AsCuOSm [P4/nmm, tetragonal] by r2SCAN+rVV10 -> ρ 7.63 g/cm³, energy above the lowest-energy combination of other phases -12 meV atom⁻¹, density of states at the Fermi level 0.36 per eV per atom
calcium tantalum oxide (CaTa2O6) [C2/m, monoclinic] by r2SCAN -> ρ 6.68 g/cm³, atomisation energy per atom 7.14 eV per atom
Cd2Zn3In2Ga3As5S5 [Pmm2] by r2SCAN -> ρ 4.96 g/cm³, atomisation energy per atom 3.07 eV per atom
AlB2-type CaGa2 by r2SCAN -> ρ 4.35 g/cm³, energy above the lowest-energy combination of other phases 22 meV atom⁻¹, density of states at the Fermi level 0.45 per eV per atom
Mn4AlSi3 [R3] by r2SCAN -> ρ 5.57 g/cm³, energy above the lowest-energy combination of other phases 55 meV atom⁻¹, atomisation energy per atom 4.11 eV per atom, density of states at the Fermi level 0.34 per eV per atom
Zn2Ni3O8 [R-3m] by r2SCAN+U -> ρ 5.62 g/cm³, energy above the lowest-energy combination of other phases 202 meV atom⁻¹
calcium tin telluride (CaSn4Te5) [Imm2, orthorhombic] by r2SCAN+rVV10 -> ρ 5.99 g/cm³, energy above the lowest-energy combination of other phases 10 meV atom⁻¹, atomisation energy per atom 3.46 eV per atom
DyMg2Zn intermetallic [F-43m, cubic] by r2SCAN -> ρ 5.36 g/cm³, energy above the lowest-energy combination of other phases 40 meV atom⁻¹, density of states at the Fermi level 0.40 per eV per atom